First-principles data

MoNi12Cu3 (space group P4/mmm) | DFT-r2SCAN | Fermi-level density of states 0.79 per eV per atom